Computed values

Task: estimate the r2SCAN meta-GGA result for NaCa3Mn4Te8 [R-3m].
Answer: average volume per atom 28.2 Å³/atom

Task: estimate the r2SCAN meta-GGA result for Pd6In5 [Immm].
Answer: average volume per atom 18.3 Å³/atom

Q: What does r2SCAN meta-GGA give for AcS2 [P-1]?
A: The average volume per atom is 25.8 Å³/atom.

Task: estimate the r2SCAN meta-GGA result for Tc4Os3Al [P4/mmm].
Answer: average volume per atom 14.1 Å³/atom

Q: What does r2SCAN+U give for Ca3Co2O5 [R-3m]?
A: The average volume per atom is 11.9 Å³/atom.

Q: What does r2SCAN meta-GGA give for AlBN2 [P21]?
A: The average volume per atom is 9.0 Å³/atom.

Task: estimate the r2SCAN meta-GGA result for tricopper silicide [I4/mmm] (ISPIN = 1).
Answer: average volume per atom 11.6 Å³/atom

Q: What does r2SCAN meta-GGA give for Sn4WSiO9 [I-4]?
A: The average volume per atom is 20.0 Å³/atom.